DFT results

crystal & space group & system & expt. & method & remark & result \\
\hline
ScInN2 & Fd-3m & - & - & PBEsol & - & mean electronic relative permittivity 9.194; long-wavelength refractive index (mean over directions) 3.032; birefringence (extraordinary less ordinary index) 0.000 \\
chromium arsenide (Cr$_2$As) & P4/nmm & biaxial ε$_∥$ = +1%, (001) plane & unstrained Cr2As (Cu2Sb type, P4/nmm): ordered moment 0.4 μB (for Cr, site M(I)) & PBE & doubtful & density of states within about 0.4 eV of the Fermi level 0.946 states/eV per atom; largest spin moment on one atom 1.428 μB \\
SnGeBi$_2$Te$_5$ & Cm & +2.4% uniaxial deformation along [100] & - & PET-MAD-S 1.6 (machine-learned potential) & - & volume 34.7 Å³/atom \\
magnesium nickel oxide (Mg$_3$Ni$_2$O$_6$) & R-3c & - & - & r2SCAN & - & largest spin moment on one atom 1.620 μB \\
indium gallium phosphide (In$_2$GaP$_3$) & I-4m2 & biaxial ε$_∥$ = -2%, (110) plane & - & PBEsol & - & strain normal to the (110) plane 2.071 % \\
copper(II) oxide & - & 2D slab & - & PBEsol & doubtful & density of states within about 0.2 eV of the Fermi level 0.576 states/eV per atom \\
ZrSi$_3$C$_2$Ge$_2$ & R3m & - & - & PBEsol & - & lattice constant a 3.068 Å; lattice constant c 43.73 Å; density 4.819 g/cm³; mean distance to the nearest neighbour 2.143 Å; shortest distance from Ge to its first shell of neighbours 2.486 Å; longest distance from Ge to its first shell of neighbours 2.673 Å \\
tantalum tungsten selenide (TaWSe$_4$) & - & 2D slab, both in-plane lattice constants changed by +1.5% & - & r2SCAN & - & work function 5.47 eV \\